DFT results

1T-tantalum disulphide, In-on-Ta substitution, 1 in 9 / DFT (r2SCAN) / density of electronic states g(E) within roughly 0.4 eV on either side of the Fermi level 0.429 states/eV per atom
A15 V3Sn (Pm-3n), Pd substituting for Sn, 1 in 8 / DFT (r2SCAN) / density of electronic states g(E) within roughly 0.4 eV on either side of the Fermi level 1.204 states/eV per atom
Al4Ni3Ru (Cmmm) / optPBE-vdW / density of electronic states g(E) within roughly 0.4 eV on either side of the Fermi level 0.475 states/eV per atom
(010)-oriented BeTe2Zn surface (Pmc2_1), 14.3 Å film / mTASK / CBM depth below vacuum 2.3 eV
Al2CrGa (I4/mmm), neutral Al-on-Ga antisite defect, 32-atom cell / PBEsol+DMFT / largest long-lived d-shell local moment in the paramagnetic state 1.685 μB / maximum equal-time d-shell moment 2.493 μB
HgSSeZn (Pm) / hybrid DFT (HSE06) / computed largest gap near EF 0.982 eV / computed energy gap between occupied and unoccupied states 0.982 eV
Co2Ta3V (Fmm2) / DFT (r2SCAN) / average distance between V and its 15 nearest neighbours 2.924 Å
Ge3Ru4Ti (Pmmm) / DFT (r2SCAN) / bulk modulus B 238 GPa
Co2Fe3Ni (P4mm) / DFT-PBEsol / average volume per atom 11 A^3/atom
NbPdSi (Pnma), Ni-on-Pd substitution, 1 in 8 / r²SCAN+rVV10 / density of electronic states g(E) within roughly 0.4 eV on either side of the Fermi level 0.532 states/eV per atom
LaPt2Zn2 (I4/mmm) / DFT-PBEsol / density of electronic states g(E) within roughly 0.4 eV on either side of the Fermi level 0.443 states/eV per atom
La3SrZn2 (P4/mmm), Cu-on-Zn substitution, 1 in 8 / hybrid DFT (HSE06) (remark: doubtful) / total magnetic moment per cell 2.678 μB
Nb4RhTi4 (I4/mmm) / PET-MAD-S 1.6 (machine-learned potential) (remark: doubtful: the cell is unstable against strain in DFT) / bulk modulus B 134 GPa
C4Nb2TaV (R-3m), B-on-C substitution (next to 3 Nb and 3 Ta), 1 in 16 / DFT (r2SCAN) / length of lattice vector a 3.127 Å / cell length c 30.39 Å / mean dopant–neighbour distance over the 6 closest atoms 2.243 Å / volumetric strain based on volume per atom 0.592 %
Fe12GaSn (P2/m) / DFT-PBEsol / density of electronic states g(E) within roughly 0.4 eV on either side of the Fermi level 0.876 states/eV per atom / spin polarisation near the Fermi level -1.71 % / largest local spin magnetic moment μ_spin 2.379 μB / excess enthalpy over a mechanical mixture of R-3m Fe6Ga and R-3m Fe6Sn 2.858 meV atom⁻¹
(110)-oriented Al5TaTi4 surface (P4/mmm), 4.0 Å film / r²SCAN+SOC (remark: doubtful: it includes the strain energy of another functional's geometry) / surface formation energy 1.9 J/m^2
(110)-oriented Co5NbSc4 surface (P4/mmm), 8.7 Å film / hybrid DFT (HSE06) / computed E_gap 0.0 eV
(0001)-oriented Bi8Pd3Pt surface (R-3), 3.9 Å film / optB88-vdW (remark: doubtful) / density of electronic states g(E) within roughly 0.2 eV on either side of the Fermi level 0.271 states/eV per atom
AsBaO6Sb (P312), neutral vacancy on the O sublattice, 27-atom cell / r²SCAN+D4 / computed largest gap near EF 2.738 eV / computed energy gap between occupied and unoccupied states 2.738 eV
(11-20)-oriented Br6Na3Sm surface (R-3), 7.4 Å film / DFT-PBEsol (remark: doubtful: the cells may differ in a second way, such as a distortion that only some of them made, so their differences needn't come from the stated change) / surface formation energy 0.2 J/m^2
GaHg2NaO4 (I-42m) / MACE-MPA-0+D3(BJ) (machine-learned potential) / average volume per atom 16 A^3/atom
Cs2H4Pd (P4_2/mnm) / DFT (r2SCAN) / formation enthalpy -0.4 eV/atom
AuCuInIrSc4 (P2/m) / r²SCAN+SOC / density of electronic states g(E) within roughly 0.4 eV on either side of the Fermi level 0.566 states/eV per atom
Nb3Pd2 (I4/mmm), neutral O interstitial defect, 25-atom cell / DFT (r2SCAN) / density of electronic states g(E) within roughly 0.4 eV on either side of the Fermi level 0.682 states/eV per atom
Cu2Ga2MgSc (P-3m1), Au-on-Cu substitution, 1 in 12 / rev-vdW-DF2 / density of electronic states g(E) within roughly 0.4 eV on either side of the Fermi level 0.425 states/eV per atom
Al2LaPd4 (I4/mmm) / DFT (r2SCAN) / density of electronic states g(E) within roughly 0.4 eV on either side of the Fermi level 0.411 states/eV per atom
(11-20)-oriented AuGaZr surface (P6_3mc), 6.5 Å film / DFT-PBEsol / surface formation energy 1.9 J/m^2
Ba4CdO4S4Zn3 (Cm) / DFT-PBEsol / excess enthalpy over a mechanical mixture of P63mc BaCdOS and P63mc BaZnOS 1.021 meV atom⁻¹
AlAu5Mn (P4/mmm), neutral Au-on-Mn antisite defect, 28-atom cell, from the pure elements / AM05 (remark: doubtful: it includes the strain energy of another functional's geometry) / E_f -0.1 eV
BaClO3V (Pnma), I-on-Cl substitution, 1 in 8 / DFT-PBEsol / substitutional energy 1.5 eV
AlAu14Mg (P4/mmm), Cu-on-Au substitution (site 4 of 5), 1 in 28 / DFT (r2SCAN) / density of electronic states g(E) within roughly 0.4 eV on either side of the Fermi level 0.303 states/eV per atom
(001)-oriented K2Se4TlV surface (I-42m), 11.4 Å film / BEEF-vdW / computed direct band gap 0.963 eV